cubic zinc selenide, calcium incorporated on the zinc sublattice (CaZn) by r2SCAN with HSE06 band edges -> only stable charge state 0.00 e
wurtzite cadmium sulphide (space group P6₃mc), argon in an interstitial position (Arᵢ) by DD-RSH-CAM (remark: a lower state may be missing; this method missed its lab check) -> only stable charge state 0.00 e
ordered In₀.₂₅Al₀.₇₅P (space group P4̄3m), boron incorporated on the aluminum sublattice (BAl), chemically ordered alloy by r2SCAN with HSE06 band edges -> only stable charge state 0.00 e
rhombohedral bismuth telluride, molybdenum incorporated on the bismuth sublattice (MoBi) by DD-RSH-CAM (remark: this method missed its lab check) -> only stable charge state 0.00 e
luzonite Ga3AlAs4 (space group P-43m), In on Ga's site, an ordered alloy by HSE06 -> only stable charge state 0.00 e